| crystal | symmetry | case | method | remark | result |
|---|---|---|---|---|---|
| an isolated pair of neutral Ga and Mo atoms | - | lowest electronic state found, relative to the separate atoms | scalar-relativistic CCSD(T) | not checked against measurements | energy relative to the separated atoms at R = 1 Å 142.6 eV; energy relative to the separated atoms at R = 1.1 Å 92.27 eV; energy relative to the separated atoms at R = 1.2 Å 60.09 eV; energy relative to the separated atoms at R = 1.3 Å 39.38 eV; energy relative to the separated atoms at R = 1.4 Å 25.36 eV; energy relative to the separated atoms at R = 1.5 Å 16.20 eV |
| bulk zinc blende (F-43m) AlN | - | - | PBEsol on r²SCAN+rVV10 geometries | not checked against measurements | energy above the bulk wurtzite phase (P63mc) 44.7 meV per cation |
| wurtzite Al0.75Sc0.25N in which Be replaces 2.08% of the cations and O replaces 2.08% of the anions | - | fully relaxed, single Al35Sc12BeN47O SQS | LDA | - | longitudinal sound velocity v_33^D 9.06 km s⁻¹ |
| free-standing HfO2 slab (parent phase: monoclinic P21/c, orientation: (-111), cation layers: 5) | - | uncovered surfaces | one-shot HSE06 on r²SCAN+rVV10 orbitals and geometries | not checked against measurements | E_surf (mean of both faces) 1.13 J/m^2; energy with respect to the bulk monoclinic (P21/c) phase 307.3 meV per cation |
| O_i in amorphous InGaZnO4 | - | at a site where it rests at charge 0 as a peroxide ion, with O bonded to In at 2.22 Å, and O bonded to Ga at 1.92 Å, Ga at 2.08 Å, In at 2.39 Å | HSE06 | a learned potential made the glass; not checked against measurements, and a related check on crystals missed; a single hole may be bound too weakly; one site in one model; includes a lasting rearrangement of the glass | acceptor level (0/-1) below E_c 1.08 eV; double acceptor level (-1/-2) below E_c 1.33 eV; acceptor level (0/-1) above E_v 1.57 eV; double acceptor level (-1/-2) above E_v 1.32 eV |
| SiGe (space group F-43m) doped with Sb to 1.5×10²¹ cm⁻³ (6.25% substitution of Si) | - | non-SOC calculation, ordered alloy host at its undoped r2SCAN lattice constants, periodic neutral impurity array | r2SCAN | not checked against measurements | doped-to-undoped band velocity ratio at the Fermi surface, corrected for supercell band folding 1; retained spectral weight (unfolded band, Fermi surface) 93 %; Sb character of the band at the Fermi surface 8.8 %; projected weight of the undoped band on the atom to be replaced, at the Fermi surface 3.0 % |
| a free-standing (100) film of 8 cation layers cut from α-PbO2-type (Pbcn) TiO2 | - | indexed on a 4.5 × 5.5 × 4.9 Å cell, bare | LDA on r²SCAN+rVV10 geometries | not checked against measurements | E_surf (mean of both faces) 1.51 J/m^2; absolute difference in E_vac between the top and bottom surfaces 0.01 eV |
| Si36N22C28H54 model of a-SiCN:H at 39 at% H | - | reaction Si-H + H2S → Si-SH + H2 of one molecule with one Si-H bond, r(Si–H) = 1.49 Å, one bond selected for low E_TS, attacked Si CN = 1 (H) + 2 (N) + 1 (C), leaving H CN = 1 (Si) | r²SCAN+rVV10 | barely checked against measurements; the glass is a bond-switching model; other bonds change too; probably about 0.2 eV too low, to judge by coupled cluster on molecules | energy of the transition state with respect to the separated reactants (free molecule and glass) 1.35 eV; transition-state energy above the molecule's lowest state beside the bond 1.84 eV |
| gas-phase reaction In(CH3)3 + CH3OH → In(CH3O)(CH3)2 + CH4 | - | - | transition-state theory with Eckart tunneling on ωB97M-V//ωB97X-D3(BJ) | this method missed its lab check on rates | base-10 logarithm of the high-pressure-limit probability of reaction per collision at 100 °C -9.7; base-10 logarithm of the high-pressure-limit probability of reaction per collision at 200 °C -8.8; base-10 logarithm of the high-pressure-limit probability of reaction per collision at 300 °C -8.2; base-10 logarithm of the high-pressure-limit probability of reaction per collision at 400 °C -7.7 |
| two-atom system of uncharged He and Lu in free space | - | lowest potential curve found, separated-atom asymptote set to zero | scalar-relativistic PBE0 | not checked against measurements | energy relative to the separated atoms at R = 0.8 Å 52.06 eV; energy relative to the separated atoms at R = 0.9 Å 34.19 eV; energy relative to the separated atoms at R = 1 Å 22.80 eV; energy relative to the separated atoms at R = 1.1 Å 15.25 eV; energy relative to the separated atoms at R = 1.2 Å 10.17 eV; energy relative to the separated atoms at R = 1.3 Å 6.762 eV |
| diamond cubic Si | Fd-3m | C on Si's site next to Zn on Si's site, charge 0, spin 1, about C3v symmetry, nucleus: Si with 4 Si at 2.35 to 2.37 Å, 2.35 Å from the atom with the most spin, mean of 6 alike | HSE06 | the isotropic part lacks core polarization | isotropic hyperfine interaction with the ²⁹Si nucleus -3.98 MHz; ²⁹Si anisotropic hyperfine parameter b (with A∥ = a + 2b) -2.61 MHz |
| hydrogenated amorphous silicon carbonitride (SiCN:H) with 21% H (modelled as Si46N32C26H28) | - | one CO2 molecule | transition-state theory on PBE0-D3(BJ) on r²SCAN+rVV10 geometries | not checked against measurements; the glass is a bond-switching model; for the intact gas, which may also react with the glass; may be too low, as a cell with no path isn't counted; uncertain by an order of magnitude or more; a real film may be far more permeable; in some cells the gas reacts beyond the saddle | median log10 gas permeability over 2 cells (mol·m⁻¹·s⁻¹·Pa⁻¹, dilute limit, 25 °C) -37.0; median log10 gas permeability over 2 cells (mol·m⁻¹·s⁻¹·Pa⁻¹, dilute limit, 200 °C) -29.1; median log10 gas permeability over 2 cells (mol·m⁻¹·s⁻¹·Pa⁻¹, dilute limit, 400 °C) -25.1 |
| beta-Si3N4 | P63/m | Y on the Si site, charge 0, spin 1/2, about Cs symmetry, nucleus: N with 2 Si at 1.73 Å and 1 Y at 2.17 Å, with the most spin | HSE06 | - | isotropic hyperfine parameter A_iso of ¹⁴N 21.9 MHz; axial part b of the ¹⁴N hyperfine interaction (A∥ = a_iso + 2b) 33.6 MHz; ¹⁴N nuclear quadrupole coupling constant 4.88 MHz; η_EFG 0.83; Voronoi atomic spin population ρ 0.687 electrons; s-orbital spin population in the atom's PAW sphere 0.017 electrons |
| c-In2O3 | - | P on the O site, N↑ − N↓ equivalent to 1 μB at q = +2 and 0 μB at q = +1 | r2SCAN | it has rearranged away from the named sites; one charge is never the lowest (negative U); such energies were too low in their lab check | optical ionization energy (vertical) for electron detrapping from charge +1 1.45 eV |
| two-atom system of uncharged Sc and Zr in free space | - | lowest potential curve found, separated-atom asymptote set to zero | scalar-relativistic Hartree-Fock | not checked against measurements | energy relative to the separated atoms at R = 2 Å 3.220 eV; energy relative to the separated atoms at R = 2.2 Å 1.710 eV |
| gaseous IrO4 | - | name: iridium tetroxide | CCSD(T)//ωB97X-D3(BJ) | not checked against measurements | EA_ad 3.20 eV |
| OH-functionalized 4H-SiC(0001) with one group on each top-layer Si atom | - | reaction OH* + aniline → NHPh* + H2O, 0.98 nm² periodic slab model | r²SCAN+rVV10 | on the hexagonally stacked one of this polytype's two terraces | d_Si-N (new bond, product state) 1.75 Å |
| ZnO | P63mc | Ag_Zn at the (10-10) IDB* inversion domain boundary, in the q = -1 charge state | PBEsol on r²SCAN geometries | not checked against measurements | segregation energy at the site closest to the fault plane (negative = bound) -0.147 eV |
| argutite (GeO2) | - | migration of the Ga interstitial, path: the lowest for long-range travel along one line, charge +3 | r2SCAN | a rival form or path lies close; not checked against measurements | ΔP_min, lowest principal value of the transition-state elastic dipole tensor less the orientational average of the ground-state one (P > 0 for expansion) -9.9 eV; intermediate principal value of the saddle-point elastic dipole tensor relative to the orientation-averaged ground state (positive = expansive) 1.0 eV; highest principal value of the activation elastic dipole tensor (saddle point minus orientation-averaged ground state, positive for expansion) 1.0 eV |
| the gas-phase dissociative electron attachment e⁻ + CF3CHFCHF2 → CHF2CFCF3 + H⁻ | - | parent molecule: 1,1,1,2,3,3-hexafluoropropane | ωB97M-V//ωB97X-D3(BJ) | not checked against measurements | thermodynamic energy threshold E_thr at 0 K 3.53 eV |
| gaseous SbH2(vinyl) | - | name: dihydrido(vinyl)antimony | ωB97M-V without VV10//ωB97X-D3(BJ) | - | μ 0.63 D |
| gaseous BCl2(PMe3) | - | name: dichloro(trimethylphosphine)boron | ωB97M-V//ωB97X-D3(BJ) | not checked against measurements | EA_ad 0.22 eV |
| atomic Cl on free-standing single-layer WS2 | - | adsorbate density 0.72 nm^-2 | HSE06-D3//r²SCAN+rVV10 | not checked against measurements | adsorbate binding energy E_b (more negative = stronger binding) -0.78 eV; adsorption energy E_ads, with ½ E(Cl2) as the adsorbate reference 0.54 eV |
| InI3 on the bare copper (111) surface | - | molecular adsorption, coverage 1.14 nm⁻² | r²SCAN+rVV10 | partly dissociated, with a bond stretched by over 18%; at best metastable, as a reacted form is lower in r2SCAN+rVV10 | adsorbate charge state from Bader charge analysis (net charge, electron gain negative) -0.65 e; ΔΦ_ads -0.95 eV |
| otherwise H-terminated GaN(0001) with one Mg atom substituted at the nearest equivalent top-layer site not bonded to the reaction site | - | reaction NH3(g) + CH3* → NH2* + CH4(g) (exchange with a surface group; the molecule's H atom bonds to the surface group's C atom, and the rest of the molecule stays on the surface) at a surface Ga atom, H coverage of 3/4 monolayer, adjacent Ga-H group, surface supercell of 1.05 nm² | r²SCAN+rVV10 | other bonds change too; the surface rearranged as it relaxed | d(H–C) at the TS (bond formed) 1.29 Å; TS bond length of the N–H bond that is cleaved 1.51 Å; TS bond length of the Ga–C bond that is cleaved 2.26 Å; lower bound on ν‡ (imaginary mode, absolute value) 978 1/cm |
| N2O adsorbed on bare NiSi(010), in the setting Pnma, whose b is the shortest axis | - | coverage 0.89 per nm², intact | r²SCAN+rVV10 | not checked against measurements; the thin slab distorts; the surface is metastable, as it has a lower form; at best metastable, as a reacted form is lower in r2SCAN+rVV10; a bond of the surface opens | adsorbate binding energy E_b (more negative = stronger binding) -1.79 eV |
| Rh | Fm-3m | migration of the Br interstitial | r2SCAN | not checked against measurements; the small cell strains the interstitial, raising its energy; the small cell strains the saddle, raising its energy | migration energy for three-dimensional diffusion excluding zero-point energy 1.28 eV; ZPE-corrected migration barrier for 3D diffusion 1.27 eV |
| fragmentation Ta(CH3O)(NH)(a) → Ta(CH3O)(a) + NH(a) on (10-11)-oriented ε-TaN with nitrogen termination | - | - | r²SCAN+rVV10//rev-vdW-DF2 | the same calculation in rev-vdW-DF2 missed its lab check; the saddle has no imaginary mode on a rigid slab | activation energy from the adsorbed reactant 0.84 eV |
| L12 Pt3Zn | - | at the r2SCAN equilibrium geometry | PBEsol + Boltzmann transport with a constant mean free path | not checked against measurements | three-axis average of the transverse orbital MR at a field-mean free path product of 100 T nm 0.85 %; three-axis average of the transverse orbital MR at a field-mean free path product of 1000 T nm 33 %; longitudinal orbital magnetoresistance Δρ/ρ at Bℓ = 100 T nm, averaged over three axes 0.36 %; longitudinal orbital magnetoresistance Δρ/ρ at Bℓ = 1000 T nm, averaged over three axes 9.9 % |
| gas-phase elimination of an atomic bromine anion from AsClBr⁻ to leave AsCl | - | - | ωB97M-V//ωB97X-D3(BJ) | not checked against measurements; a ground state's spin is unsure | dissociation energy D_0 1.15 eV |
| MeCHO adsorbed on amorphous SiO2 with 4.1 Si-CH3 per nm² | - | molecular adsorption, coverage 0.69 nm⁻² | r²SCAN+rVV10 | not checked against measurements; one small patch, and a learned potential made the glass; at best metastable, as a reacted form is lower in r2SCAN+rVV10 | adsorbate binding energy E_b (more negative = stronger binding) -0.48 eV |
| Mn→Al substitution (Mn in place of Al) at the Σ3 (111)[1-10] symmetric tilt GB in CsCl-structure IrAl | - | substitutional at the most open Al site, one solute per 0.62 nm² | r2SCAN | not checked against measurements | ΔE_seg from a substitutional site in bulk IrAl (negative = attractive) -0.07 eV |